DFT results

crystal & system & functional & remark & isotropic ¹³C hyperfine coupling a [MHz] & axial ¹³C hyperfine coupling b (A∥ = a + 2b) [MHz] \\
\hline
zinc-blende SiC & point defect Au$_{Si}$, 3C polytype, charge -2, spin 1/2, about Cs symmetry, nucleus: C with 4 Si at 1.87 to 1.90 Å, 6.38 Å from the atom with the most spin, mean of 2 alike & r²SCAN on HSE06 geometries & in a test radical the isotropic part was over 25% off the all-electron value & 16.3 & 2.02 \\